HSE06+D3 run on GaTe4(NH2) in P1 finished: total magnetic moment per atom = 0.00 μ_B/atom
r²SCAN+rVV10 run on AgCaF3 in R3c finished: total magnetic moment per atom = 0.00 μ_B/atom
DFT (r2SCAN) run on Zr2MgN3 in C2/c finished: total magnetic moment per atom = 0.00 μ_B/atom
r²SCAN+rVV10 run on ScAuCs2I6 in P4/mmm finished: total magnetic moment per atom = 0.00 μ_B/atom
r²SCAN+rVV10 run on PtMgTe in F-43m finished: total magnetic moment per atom = 0.00 μ_B/atom
r²SCAN+D4 run on Li6NCl3 in I4/m finished: total magnetic moment per atom = 0.00 μ_B/atom
r²SCAN+rVV10 run on elpasolite AlKCs2F6 finished: total magnetic moment per atom = 0.00 μ_B/atom
DFT (r2SCAN) run on CeNF in F-43m finished: total magnetic moment per atom = 0.00 μ_B/atom
DFT (r2SCAN) run on Pb4NaK3O6 in R3 finished: total magnetic moment per atom = 0.00 μ_B/atom
r²SCAN+rVV10 run on ZrGaS3 in R3m finished: total magnetic moment per atom = 0.00 μ_B/atom
DFT (r2SCAN) run on CsMgBr3 in P63/mmc finished: total magnetic moment per atom = 0.00 μ_B/atom
DFT (r2SCAN) run on Ca3LuPd4 in Im-3m finished: total magnetic moment per atom = 0.00 μ_B/atom